Simulation summary

clean (0001) surface of ruthenium, band of the skeletal bend at CH bonded to two C and Ru (mixed with the skeletal bend at Ru bonded to two C and 9 Ru; bend of CH bonded to two C and Ru; the higher in wavenumber of 2 such; one mode per cell) at the reacting site before the step C5H5* → C5H4* + H* (earlier: Cp is adsorbed alone), slab model with a cell area of 1.0 nm² by r2SCAN+rVV10 (remark: such values missed their lab check in r2SCAN+rVV10) => harmonic frequency ω 770 cm-1
In-Ga-O in the amorphous phase (In:Ga at. ratio 1:5), O atom (bonded to 1 In and 2 Ga; 3.13 Å from the defect) at an O vacancy holding one H (charge -1; as H on metal; the missing O was bonded to 1 In and 2 Ga; nearest metals Ga at 1.3 Å, Ga at 2.0 Å, In at 2.2 Å, Ga at 3.5 Å and Ga at 3.6 Å) by HSE06 on r2SCAN geometries (remark: such values missed their lab check; a learned potential made the glass; metals trap two of the electrons, and in HSE06 such forms are almost never as stable as charge +1) => ¹⁷O quadrupolar coupling constant C_Q 6.41 MHz
solid Cr(tBu-dad)2, molecular solid crystallizing in P-1, primitive cell containing 4 formula units by PBE0-D4//rev-vdW-DF2 (remark: the same calculation in rev-vdW-DF2 missed its lab check on differences between like compounds) => static sublimation energy without vibrational contributions 106.5 kJ mol⁻¹, latent heat of sublimation at 298 K, estimated by subtracting 2RT from the static energy 101.5 kJ mol⁻¹, D4 term of the sublimation energy excluding zero-point and thermal effects 127.5 kJ mol⁻¹
rutile tin dioxide (P4_2/mnm, no. 136), Sn-site Nb neighboring a Sn vacancy defect, charge -2, spin 1/2, about C1 symmetry, nucleus: Sn with 6 O at 2.02 to 2.07 Å, 2.06 Å from the atom with the most spin by HSE (remark: the isotropic part lacks core polarization) => isotropic component of the tin-119 hyperfine tensor 250 MHz, A_dip(¹¹⁹Sn) (A∥ = A_iso + 2A_dip) 5.30 MHz
Ir interstitial in a-Na2Si2O5, defect charge -1, EF at mid-gap, mean over cells (lowest-energy site in each) by HSE06 on r2SCAN geometries (remark: not checked against measurements; a learned potential made the glass) => solution energy relative to an isolated Ir atom -1.48 eV
the aqueous cleavage of the Ge-O bond of Ge(OH)3-OGe(OH)3 (a cluster model of GeO2) by water, 4 further explicit waters, in pure water, associative path by ωB97M-V/C-PCM//B3LYP-D4 (remark: this method missed its lab check) => ΔG of the reactant complex vs. separated reactants (25 °C) 11.7 kJ mol⁻¹, relative free energy ΔG of the adduct IM1 at 25 °C (separated reactants taken as zero) 24.9 kJ mol⁻¹, ΔG of the second intermediate vs. separated reactants (adduct, 25 °C) 59.3 kJ mol⁻¹, G(INT3, adduct) − G(separated reactants) at 25 °C 31.9 kJ mol⁻¹, G_rel of the product complex (25 °C, reference: infinitely separated reactants) 17.6 kJ mol⁻¹
initially clean Mo(110) with 14.3 S atoms added per nm², recoil ejection of S from the surface, single recoil event of 6.231 eV, outermost S knocked outward at 0° to the surface normal, 1 S-Mo bond to the substrate, 0.84 nm² supercell at 0 K by r2SCAN molecular dynamics => kinetic energy of S along the surface normal at t = 8.89 fs 5.10 eV, kinetic energy of S along the surface normal at t = 19.31 fs 3.49 eV, kinetic energy of S along the surface normal at t = 31.59 fs 2.31 eV, kinetic energy of S along the surface normal at t = 45.98 fs 1.48 eV, kinetic energy of S along the surface normal at t = 65.74 fs 0.84 eV, kinetic energy of S along the surface normal at t = 92.46 fs 0.44 eV
GaN(10-10) passivated by one NH2 on each outermost Ga and one H on each outermost N, with 8.1 HCl per nm² adsorbed, removal of one surface atom as GaCl3(g), in-plane supercell area: 0.99 nm2 by r2SCAN+rVV10 (remark: not checked against measurements; an upper bound) => ΔE_removal at the most favorable site found, with any ligands drawn from the surface 3.94 eV
CaF2 (Fm-3m), O on F's site, net spin 1 μB at charge +2 and 0 μB at charge +1 by DD-r2SCAN (remark: such values missed their lab check) => ΔE_rel at q = +2, initial geometry q = +1 2.21 eV, Huang–Rhys factor S for relaxation in charge state +2 from the geometry of charge state +1 64, effective vibrational quantum ħΩ at charge +2 along the generalized coordinate Q between charge states +2 and +1 30 meV, ΔE_rel at q = +1, initial geometry q = +2 2.40 eV, Huang–Rhys factor S for relaxation in charge state +1 from the geometry of charge state +2 70, effective vibrational quantum ħΩ at charge +1 along the generalized coordinate Q between charge states +2 and +1 30 meV
the gas-phase dissociative electron attachment e⁻ + MoCl3(NCMe)2 → MoCl3(NCMe)⁻ (rearranged) + MeCN, NCMe: acetonitrile by B2GP-PLYP-D3(BJ)//ωB97X-D3(BJ) (remark: not checked against measurements) => thermochemical threshold at 0 K -1.43 eV
β-Si3N4 (10-10) surface without adsorbates, surface N atom (bonded to H and 2 Si; donating an H bond to N; level with the adsorbate-free surface's top heavy atom) beside reacted aniline (split into C6H6N (on Si) and H (on N)), surface coverage 0.76 nm⁻² by r2SCAN on r2SCAN+rVV10 geometries (remark: other products may be lower) => N Bader charge (ground state) -2.01 e, q_Bader(N) with the core hole (hole charge included) -1.57 e
rupture of the silicon–carbon bond of the low-k organosilicate model compound Si(OSiH3)2(OH)-CH3 by the NH2O⁻ anion in an aqueous medium, 1 M etchant, 3 more waters treated explicitly, associative channel by r2SCAN-D4/SMD//B3LYP-D4 (remark: this method missed its lab check; the change with temperature is unreliable; B3LYP-D4 and ωB97M-V disagree, so the saddle may be misplaced) => log10 of the per-bond transition state theory rate in s⁻¹ at 80 °C in 1 M etchant -7.8